Computed values

Formula  Space group  Functional  mh* (harmonic average over directions) [m_0]
MgCaTe₂  R3̄m, No. 166  LMBJ  0.418